DFT results

r²SCAN+rVV10 predicts that the reaction Hf-O + NH3 → Hf-NH2 + H-O of one molecule with one Hf-O bond in amorphous HfAl2O5 (at one 2.12 Å bond picked as typical, with the attacked Hf bonded to 6 O, and the leaving O to 2 Al and 1 Hf at angles of 117° and 132° to the bond, with the molecule beside it, before it reacts) (remark: a learned potential made the glass; other bonds change too) has a net Bader charge of the hafnium atom under attack of 2.67 e, a net Bader charge on the departing O of -1.56 e, a Bader charge on the N atom of the molecule of -1.42 e and a partial charge (Bader) on the transferred H of 0.44 e.